Simulation summary

crystal	space group	case	theory	remark	result
one Cs atom on free-standing monolayer 1H-WSe2 with O in place of one Se of the upper face	-	-	HSE06+rVV10 on r2SCAN+rVV10 geometries	the same calculation in r2SCAN+rVV10 missed its lab check	binding energy (at its deepest site, against the free atom, positive if bound) 2.03 eV; energy relative to the free atom (at the transition state for passing through) 8.18 eV; energy relative to an adatom on the pristine sheet (at its deepest site) -0.61 eV; energy relative to an adatom on the pristine sheet (at the transition state for passing through) 9.59 eV
elemental ruthenium (Ru)	P63/mmc	Ta_Ru + C_i defect complex, supercell size: 96 sites	DFT-r2SCAN	not checked against measurements	binding energy (of the most stable configuration found, positive if they attract) 0.245 eV